Simulation summary

CdO8Te2U in C2/m, no. 12 / r2SCAN+rVV10 / hole effective mass perpendicular to the bc plane: 0.95 m0 / effective hole mass along the crystallographic c axis: 2.3 m0 / hole eff. mass (b direction): 3.1 m0
Tl2ZnCoF6 in Fm-3m / r2SCAN+U / average Bader volume per Tl atom: 24.0 Å³ / average Bader volume per Zn atom: 8.5 Å³ / average Bader volume per Co atom: 9.1 Å³ / average Bader volume per F atom: 12.5 Å³